First-principles data

We ran rVV10 on silver aluminum ditelluride (#115) and found that its bulk modulus B is 44 GPa.